DFT-PBEsol predicts that the (110) surface of LaSb2 (Cmce) (4.4 Å film) has a work function Φ of 4.22 eV. DFT-PBEsol gives AlInMgO₄(112̄0) (R3m) (d_slab = 6.6 Å) an ionization potential (IP) of 5.91 eV. PET-MAD-S 1.6 (machine-learned potential) gives a neutral S vacancy (site 2 of 4) in ReMo₂TaS₈ (Pmm2) (24-site supercell, all Δμ = 0 relative to the elemental phases) (remark: doubtful: it includes the strain energy of another functional's geometry) an E_form of 2.92 eV. PET-OMat-S (machine-learned potential) gives Al₄Ni₃Pt (Cmmm) a ΔE_f of -0.72 eV per atom. revPBE+D3(BJ) gives Ba4Mg2In2Si3Ge (Fmm2) (remark: doubtful: it includes the strain energy of another functional's geometry) an energy relative to the composition-weighted average of Ba₂MgInGe₂ and Ba₂MgInSi₂ in their Pmm2 forms of 1.104 meV per atom. DFT-PBEsol gives ordered Mg₀.₂₅Cd₀.₇₅S₀.₂₅Se₀.₇₅ (R3m) (remark: without LO-TO splitting) a maximum zone-center phonon frequency (no LO-TO splitting) of 302 cm-1. DFT-HSE06 predicts that a 2D sheet of ordered TaVTe₀.₅Se₃.₅ has a net magnetic moment μ of 0.31 μB/atom. DFT-PBE predicts that ordered GaP₀.₅Sb₀.₅(112̄0) (P3m1) (d_slab = 8.1 Å) has an ionization potential (IP) of 4.82 eV. BLYP gives theta-aluminum(III) oxide(100) (C2/m) (d_slab = 5.8 Å) (remark: doubtful: it includes the strain energy of another functional's geometry) a specific surface energy of 0.58 J m⁻². As measured, Al2O3 (phase not stated) has a mean surface energy of 0.905 J/m² (polycrystal). DFT-PBE predicts that As on the Se site (site 4 of 8) in a sheet of ordered Sn₀.₅Ge₀.₅Sb₂Se₄ (As doping level: 12.5%) (remark: doubtful) has a work function Φ of 5.26 eV. DFT-PBE gives InLiCs₂Cl₆ (P4/mmm) a computed VBM–CBM gap of 1.05 eV. HSE06@PBE predicts that MgPbSSe(112̄0) (R3m) (d_slab = 4.0 Å) has a computed VBM–CBM gap of 3.32 eV. RPBE gives a neutral Br vacancy (3-fold site) in SrBr2 (Pnma) (24-atom cell) (remark: doubtful) a total spin moment per cell of 0.000 μ_B and a largest local magnetic moment (spin contribution) of 0.000 μ_B. DFT-PBEsol gives HgBa(110) (Pm3̄m) (d_slab = 17.3 Å) a specific surface energy of 0.50 J m⁻². PET-MAD-S 1.6 (machine-learned potential) gives the (111) surface plane of cesium hexabromoselenate(IV) (Fm3̄m) (d_slab = 12.3 Å) a specific surface energy of 0.08 J m⁻². DFT-r2SCAN gives RuZrSr₂O₆ (C2/m) (remark: doubtful: it includes the strain energy of another functional's geometry) a ΔE_f of -2.79 eV per atom.